Calculated properties

r2SCAN run on amorphous In59Si29Sn12 oxide (remark: a learned potential made the glass) finished: ε_s = 11.960
r2SCAN run on amorphous Al68Hf19Si13 oxide (remark: a learned potential made the glass) finished: ε_s = 9.362
r2SCAN run on amorphous 46Nb2O5-42.3SiO2-11.7TiO2 (mol%) (remark: a learned potential made the glass) finished: ε_s = 16.393
r2SCAN run on amorphous 57Al2O3-43B2O3 (mol%) (remark: a learned potential made the glass) finished: ε_s = 6.354
r2SCAN run on amorphous 62HfO2·38ZrO2 (remark: a learned potential made the glass) finished: ε_s = 19.812
r2SCAN run on amorphous Hf32Zr27Sr23Al18 oxide (remark: a learned potential made the glass) finished: ε_s = 16.530
r2SCAN run on amorphous Nb40Ti38La22 oxide (remark: a learned potential made the glass) finished: ε_s = 25.015
r2SCAN run on amorphous 84.9SnO2-3.8Al2O3-3.8In2O3-7.5ZnO (mol%) (remark: a learned potential made the glass) finished: ε_s = 14.717
r2SCAN run on amorphous Al68Ti25Hf7 oxide (remark: a learned potential made the glass) finished: ε_s = 13.400
r2SCAN run on amorphous Al52Ge48 oxide (remark: a learned potential made the glass) finished: ε_s = 8.413
r2SCAN run on amorphous 73.9Al2O3-26.1SiO2 (mol%) (remark: a learned potential made the glass) finished: ε_s = 8.495
r2SCAN run on amorphous Al55Zr25Ba20 oxynitride with 13% N (remark: a learned potential made the glass) finished: ε_s = 13.019
r2SCAN run on amorphous 67.8HfO2-9.4Al2O3-7.6La2O3-15.2TiO2 (mol%) (remark: a learned potential made the glass) finished: ε_s = 18.962
r2SCAN run on a-Si0.61La0.39O1.099N0.471 (remark: a learned potential made the glass) finished: ε_s = 13.836
r2SCAN run on amorphous Ge36Sn5Te59 (remark: a learned potential made the glass) finished: ε_s = 32.038
r2SCAN run on a-Si16B36N27H21 (ρ = 2.786 g/cm³) (remark: a learned potential made the glass) finished: ε_s = 12.040